Calculated properties

We ran DFT (r2SCAN) on CrZrVTe4 in Cm (remark: with spin-orbit coupling) and found that its energy above competing phases is 51 meV/atom. When BiInO4 in Cmmm is calculated with hybrid DFT (HSE06) (remark: with spin-orbit coupling), the energy above competing phases is 66 meV/atom. When Y2Hf2N3 in R-3m is calculated with DFT (r2SCAN), the energy above competing phases is 40 meV/atom, the cohesive energy is 6.72 eV/atom and the states at Fermi level is 0.32 per eV per atom. When cubic Pb2ScTaO6 is calculated with DFT (r2SCAN) (remark: with spin-orbit coupling), the energy above competing phases is 50 meV/atom. We ran hybrid DFT (HSE06) on Pr7TiNi8Bi8 in F-43m (remark: with spin-orbit coupling) and found that its energy above competing phases is 71 meV/atom. We ran r2SCAN+rVV10 on Bi3InS6 in P21/m and found that its energy above competing phases is 21 meV/atom. We ran DFT (r2SCAN) on Mg2AuAl in Cmcm (remark: with spin-orbit coupling) and found that its energy above competing phases is 46 meV/atom. When LuPtP in Pnma is calculated with DFT (r2SCAN) (remark: with spin-orbit coupling), the energy above competing phases is 75 meV/atom. When ZrSn2S4 in Pbam is calculated with r2SCAN+rVV10, the energy above competing phases is 37 meV/atom. When Au5Sn7 in C2/m is calculated with r2SCAN+rVV10 (remark: with spin-orbit coupling), the energy above competing phases is 73 meV/atom. When rhombohedral Sb2Te3 is calculated with r2SCAN+D4, the energy above competing phases is -36 meV/atom. We ran DFT (r2SCAN) on Ca7MgIr16O48 in P-1 (remark: with spin-orbit coupling) and found that its energy above competing phases is 36 meV/atom. We ran DFT (r2SCAN) on Ca2TiRuO6 in P21/c and found that its energy above competing phases is 0 meV/atom and its states at Fermi level is 0.15 per eV per atom. When Bi2FeAlO6 in Pc is calculated with DFT (r2SCAN) (remark: with spin-orbit coupling), the energy above competing phases is 42 meV/atom. When Ti5CO2N2 in R-3m is calculated with DFT (r2SCAN), the energy above competing phases is 114 meV/atom, the cohesive energy is 6.64 eV/atom and the states at Fermi level is 0.50 per eV per atom. When AgCuCdSnSe4 in I-4 is calculated with r2SCAN+rVV10, the energy above competing phases is 10 meV/atom and the cohesive energy is 3.28 eV/atom.